Simulation summary

| Crystal | Symmetry | Case | Theory | Result |
|---|---|---|---|---|
| monoclinic Cs₄CdO₃ | C2/c | interstitial O (Oᵢ) | r2SCAN meta-GGA | single-atom oxygen binding energy in the host 0.64 eV; effective volume of one added oxygen atom 8.7 Å^3; M_tot(host cell + one O atom) − M_tot(host cell) 0.00 μB |
| hexagonal HfCoSn | P-62m | O in an interstitial position (Oᵢ) | r2SCAN meta-GGA | single-atom oxygen binding energy in the host 3.97 eV; effective volume of one added oxygen atom 6.5 Å^3; M_tot(host cell + one O atom) − M_tot(host cell) 0.21 μB |
| K2VO2(PO4) | P21212 | interstitial O | r2SCAN meta-GGA | single-atom oxygen binding energy in the host -0.79 eV; effective volume of one added oxygen atom 36.9 Å^3; M_tot(host cell + one O atom) − M_tot(host cell) 0.00 μB |
| tetragonal SrLa₂Cu₂O₆ | I4/mmm | interstitial O (Oᵢ) | r2SCAN meta-GGA | single-atom oxygen binding energy in the host 0.90 eV; effective volume of one added oxygen atom 6.5 Å^3; M_tot(host cell + one O atom) − M_tot(host cell) 0.00 μB; magnitude of the volume change on inserting one O atom 6.5 Å^3 |
| monoclinic Cs₃Gd(PO₄)₂ | P2₁ | interstitial O (Oᵢ) | r2SCAN meta-GGA | single-atom oxygen binding energy in the host -1.06 eV; effective volume of one added oxygen atom 10.0 Å^3; M_tot(host cell + one O atom) − M_tot(host cell) 0.00 μB |
| hexagonal ZrIrSn | P-62c | O in an interstitial position (Oᵢ) | r2SCAN meta-GGA | single-atom oxygen binding energy in the host 2.78 eV; effective volume of one added oxygen atom 8.5 Å^3; M_tot(host cell + one O atom) − M_tot(host cell) 0.00 μB |
| triclinic Rb₆Na₂Nb₂O₉ | P-1 | interstitial O (Oᵢ) | DFT-LDA | single-atom oxygen binding energy in the host 1.41 eV; effective volume of one added oxygen atom -6.4 Å^3; M_tot(host cell + one O atom) − M_tot(host cell) 0.00 μB |
| tetragonal barium gadolinium niobate | I4/m | interstitial O (Oᵢ) | r2SCAN meta-GGA | single-atom oxygen binding energy in the host -0.64 eV; effective volume of one added oxygen atom 7.4 Å^3; M_tot(host cell + one O atom) − M_tot(host cell) 0.00 μB |
| orthorhombic Na₅GdO₄ | Pmmn | interstitial O (Oᵢ) | r2SCAN meta-GGA | single-atom oxygen binding energy in the host 0.25 eV; effective volume of one added oxygen atom 8.2 Å^3; M_tot(host cell + one O atom) − M_tot(host cell) 0.00 μB |
| monoclinic Cs₂Zr₂O₅ | C2/m | interstitial O (Oᵢ) | r2SCAN meta-GGA | single-atom oxygen binding energy in the host -0.03 eV; effective volume of one added oxygen atom 5.9 Å^3; M_tot(host cell + one O atom) − M_tot(host cell) 0.00 μB |
| half-Heusler titanium nickel tin | - | O in an interstitial position (Oᵢ) | r2SCAN meta-GGA | single-atom oxygen binding energy in the host 1.53 eV; effective volume of one added oxygen atom 12.2 Å^3; M_tot(host cell + one O atom) − M_tot(host cell) 0.00 μB |
| β-vanadyl phosphate | - | interstitial O (Oᵢ) | r2SCAN meta-GGA | single-atom oxygen binding energy in the host -1.90 eV; effective volume of one added oxygen atom 12.6 Å^3; M_tot(host cell + one O atom) − M_tot(host cell) 2 μB |
| Zr4Ir2In5 | P2/m | interstitial O | r2SCAN meta-GGA | single-atom oxygen binding energy in the host 2.95 eV; effective volume of one added oxygen atom 14.5 Å^3; M_tot(host cell + one O atom) − M_tot(host cell) 0.00 μB |
| monoclinic NaBa₂VO₅ | Cc | interstitial O (Oᵢ) | r2SCAN meta-GGA | single-atom oxygen binding energy in the host 0.66 eV; effective volume of one added oxygen atom 3.3 Å^3; M_tot(host cell + one O atom) − M_tot(host cell) 0.00 μB |
| orthorhombic Rb₅GdO₄ | Pmmn | interstitial O (Oᵢ) | r2SCAN meta-GGA | single-atom oxygen binding energy in the host 0.68 eV; effective volume of one added oxygen atom 3.8 Å^3; M_tot(host cell + one O atom) − M_tot(host cell) 0.00 μB |
| hexagonal ThNb₆Sn₆ | P6/mmm | O in an interstitial position (Oᵢ) | r2SCAN meta-GGA | single-atom oxygen binding energy in the host 2.46 eV; effective volume of one added oxygen atom 10.3 Å^3; M_tot(host cell + one O atom) − M_tot(host cell) 0.00 μB |